DFT results

HfFeP in Pnma / r²SCAN / magnetization M: 0.0 μB per atom
Au<sub>2</sub>Sn<sub>2</sub>O<sub>3</sub> in I2<sub>1</sub>3 / r2SCAN+rVV10 / magnetization M: 0.0 μB per atom
CrIrGa in P-62m / r²SCAN / magnetization M: 0.0 μB per atom
CaTiNb<sub>2</sub>N<sub>5</sub> in Cmcm / r²SCAN / magnetization M: 0.0 μB per atom
NbCo<sub>3</sub>P<sub>2</sub> in Amm2 / r2SCAN+rVV10 / magnetization M: 0.4 μB per atom
Sc<sub>3</sub>NbN<sub>4</sub> in P2/c / r²SCAN / magnetization M: 0.0 μB per atom
V<sub>4</sub>MnFe<sub>2</sub> in C2/m / r²SCAN / magnetization M: 0.0 μB per atom
ZrTiCr<sub>2</sub>Ge<sub>2</sub> in P2<sub>1</sub>/m / r²SCAN / magnetization M: 0.0 μB per atom
orthorhombic SrNiHf2O6 in Pmma, orthorhombic / r2SCAN+U / magnetization M: 0.0 μB per atom
ScAu<sub>2</sub>In in Fm-3m / r²SCAN / magnetization M: 0.0 μB per atom
RuTa2O7 in P21/c / r2SCAN+rVV10 / magnetization M: 0.0 μB per atom
TiRh<sub>4</sub>Al<sub>3</sub> in P4/mmm / r²SCAN / magnetization M: 0.0 μB per atom
Ag12CuAu3Te6S2 in R32 / r2SCAN+rVV10 / magnetization M: 0.0 μB per atom
copper molybdate (CuMoO<sub>4</sub>) in Cmcm / r2SCAN+U / magnetization M: 0.0 μB per atom
Al<sub>2</sub>Sn<sub>2</sub>O<sub>5</sub> in P2/c / r²SCAN / magnetization M: 0.0 μB per atom
WMo<sub>2</sub>O<sub>7</sub> in P2<sub>1</sub> / r2SCAN+rVV10 (remark: the magnetic order is undecided) / magnetization M: 0.0 μB per atom
GaSbSe in Pm / r²SCAN / magnetization M: 0.0 μB per atom
K<sub>2</sub>NaMnH<sub>6</sub> in Fm-3m / r²SCAN / magnetization M: 0.4 μB per atom
Ti2AsF in Cmmm / r2SCAN+U / magnetization M: 0.0 μB per atom
BaGd<sub>2</sub>PdO<sub>5</sub> in P4/mbm / r²SCAN / magnetization M: 0.0 μB per atom
Sn2VO5 in C2/m / r2SCAN+U+rVV10 (remark: the magnetic order is undecided) / magnetization M: 0.3 μB per atom
Mn<sub>3</sub>Si<sub>8</sub>B<sub>48</sub> in Pm / r²SCAN (remark: the magnetic order is undecided) / magnetization M: 0.1 μB per atom
BaV<sub>2</sub>F<sub>12</sub> in R-3m / HSE / magnetization M: 0.0 μB per atom
MoNiIrSi2 in P21/m / r²SCAN (remark: the magnetic order is undecided) / magnetization M: 0.0 μB per atom